{"compound": "H-covered Si(001)-2×1, strained by −3.0% in its plane", "system": "neutral Sb atom on Si's site, 2.22 nm² cell", "method": "r2SCAN+rVV10", "remark": "a state is metallic, and so sensitive to the k-mesh", "mean length of the Sb atom's bonds to the host (in the top atomic layer) [Å]": 2.57, "mean length of the Sb atom's bonds to the host (in the second atomic layer) [Å]": 2.55, "mean length of the Sb atom's bonds to the host (in the third atomic layer (between the dimer rows)) [Å]": 2.55, "mean length of the Sb atom's bonds to the host (in the third atomic layer (under a dimer row)) [Å]": 2.54, "mean length of the Sb atom's bonds to the host (in the fourth atomic layer (between the dimer rows)) [Å]": 2.55, "mean length of the Sb atom's bonds to the host (in the fourth atomic layer (under a dimer row)) [Å]": 2.51}